When tetragonal LiP$_{7}$ (#142) is calculated with r²SCAN, the in-plane (ab) electron effective mass is 3.7 m0 and the electron effective mass along c is 0.81 m0.
When orthorhombic Na$_{2}$MnF$_{4}$ (#55) is calculated with r2SCAN+U, the electron effective mass along c is 0.56 m0, the electron effective mass along the a axis is 0.59 m0 and the b-axis electron effective mass is 0.61 m0.
We ran r2SCAN+U on monoclinic Mn$_{2}$Nb$_{3}$VO$_{12}$ (#7) and found that its electron effective mass along a direction 25° from [100] is 13 m0, its b-axis electron effective mass is 18 m0 and its electron m* at 24° relative to [101] is 32 m0.
We ran r2SCAN+rVV10 on orthorhombic Cs$_{2}$LiAs (#63) and found that its electron effective mass along c is 0.24 m0, its b-axis electron effective mass is 0.24 m0 and its electron effective mass along the a axis is 0.25 m0.
We ran r2SCAN+rVV10 on orthorhombic Ca$_{3}$BiP (#62) and found that its electron effective mass along the a axis is 0.29 m0, its electron effective mass along c is 0.37 m0 and its b-axis electron effective mass is 0.64 m0.
We ran r²SCAN on Ba2YHO3 (P4/nmm) and found that its in-plane (ab) electron effective mass is 0.57 m0 and its electron effective mass along c is 7.8 m0.
We ran r2SCAN+rVV10 on rhombohedral PuH$_{2}$Br (#166) and found that its in-plane (ab) electron effective mass is 16 m0.
We ran r²SCAN on monoclinic SnIrSe (#14) and found that its electron effective mass along a direction 18° from [100] is 1.7 m0, its electron effective mass along a direction 18° from the reciprocal axis c* is 2.3 m0 and its b-axis electron effective mass is 2.3 m0.
We ran r²SCAN on tetragonal AgF$_{2}$ (silver(II) fluoride) (#140) and found that its in-plane (ab) electron effective mass is 2.6 m0 and its electron effective mass along c is 0.70 m0.
We ran r²SCAN on monoclinic BiAsO$_{3}$ (#14) and found that its electron effective mass along a direction 17° from [100] is 0.44 m0, its electron effective mass along a direction 17° from the reciprocal axis c* is 1.1 m0 and its b-axis electron effective mass is 4.4 m0.
We ran r2SCAN+rVV10 on BaGe2As2 (P42mc) and found that its in-plane (ab) electron effective mass is 0.27 m0 and its electron effective mass along c is 0.51 m0.
When tetragonal Mg$_{6}$ZnMnO$_{8}$ (#123) is calculated with r2SCAN+U, the in-plane (ab) electron effective mass is 0.35 m0 and the electron effective mass along c is 0.36 m0.
When monoclinic CaSnV$_{2}$O$_{8}$ (#12) is calculated with r²SCAN, the b-axis electron effective mass is 1.4 m0, the CB effective mass m$_{e}$* at 7° from the a* direction is 4.5 m0 and the conduction-band effective mass at 7° from the c axis is 8.8 m0.
When rhombohedral CsLaIn$_{2}$Cl$_{6}$ (#146) is calculated with r2SCAN+rVV10, the in-plane (ab) electron effective mass is 15 m0 and the electron effective mass along c is 26 m0.
When orthorhombic CuSeO$_{4}$ (copper selenate) (#62) is calculated with r²SCAN, the b-axis electron effective mass is 9.4 m0, the electron effective mass along c is 11 m0 and the electron effective mass along the a axis is 21 m0.
We ran r2SCAN+rVV10 on trigonal SrCu$_{2}$Te$_{2}$ (#164) and found that its in-plane (ab) electron effective mass is 0.29 m0 and its electron effective mass along c is 3.5 m0.
We ran r²SCAN on TlTaV2O8 (Pnma) and found that its b-axis electron effective mass is 1.3 m0, its electron effective mass along c is 3.1 m0 and its electron effective mass along the a axis is 18 m0.
We ran r²SCAN on orthorhombic KNOF$_{2}$ (#62) and found that its electron effective mass along c is 5.5 m0, its b-axis electron effective mass is 7.1 m0 and its electron effective mass along the a axis is 14 m0.
We ran r2SCAN+U on trigonal NiTiTeO6 (P-31c, #163) and found that its in-plane (ab) electron effective mass is 0.98 m0 and its electron effective mass along c is 4.1 m0.
We ran r2SCAN+U+rVV10 on monoclinic Rb$_{2}$VI$_{5}$ (#8) and found that its effective electron mass along c* is 20 m0.
When monoclinic Li$_{2}$PbPuSe$_{4}$ (#10) is calculated with r²SCAN, the electron effective mass along a direction 6° from [100] is 11 m0, the electron effective mass along a direction 6° from the reciprocal axis c* is 11 m0 and the b-axis electron effective mass is 19 m0.
When monoclinic RbCdMnCl$_{5}$ (#15) is calculated with r2SCAN+U+rVV10, the conduction-band effective mass at 11° from the c axis is 0.47 m0, the b-axis electron effective mass is 0.66 m0 and the CB effective mass m$_{e}$* at 11° from the a* direction is 0.70 m0.
When Ba4Mn3TiO12 (R-3m) is calculated with r2SCAN+U, the in-plane (ab) electron effective mass is 18 m0.
When BeBrCl (Ima2) is calculated with r2SCAN+rVV10, the electron effective mass along the a axis is 0.51 m0, the b-axis electron effective mass is 0.56 m0 and the electron effective mass along c is 0.68 m0.
We ran r2SCAN+U on rhombohedral RbBe2UCl8 (R-3, #148) and found that its in-plane (ab) electron effective mass is 44 m0.
We ran r2SCAN+U on CsCeSn2Br8 (P-1) and found that its electron effective mass along [1−10] is 10 m0.
We ran r2SCAN+rVV10 on monoclinic Rb$_{3}$Sc$_{2}$InS$_{6}$ (#12) and found that its electron effective mass along the a axis is 0.59 m0 and its b-axis electron effective mass is 0.59 m0.
When orthorhombic BaMgTe$_{2}$O$_{7}$ (#40) is calculated with r²SCAN, the electron effective mass along the a axis is 0.51 m0, the electron effective mass along c is 1.4 m0 and the b-axis electron effective mass is 8.8 m0.
When monoclinic CsTlTiSe$_{3}$ (#12) is calculated with r2SCAN+rVV10, the b-axis electron effective mass is 2.3 m0, the electron effective mass along a direction 16° from [100] is 16 m0 and the electron effective mass along a direction 16° from the reciprocal axis c* is 42 m0.
We ran r2SCAN+rVV10 on monoclinic SiC$_{2}$N$_{6}$H$_{12}$F$_{6}$ (guanidinium hexafluorosilicate) (#12) and found that its electron m* at 6° relative to [10−1] is 0.92 m0, its b-axis electron effective mass is 0.95 m0 and its electron effective mass along a direction 25° from the reciprocal axis c* is 1.3 m0.
When CdBe2Se3 (Fdd2) is calculated with r²SCAN, the electron effective mass along the a axis is 0.21 m0, the b-axis electron effective mass is 0.25 m0 and the electron effective mass along c is 0.27 m0.
When trigonal SrMg$_{2}$Bi$_{2}$ (#164) is calculated with r2SCAN+rVV10, the in-plane (ab) electron effective mass is 0.18 m0 and the electron effective mass along c is 0.42 m0.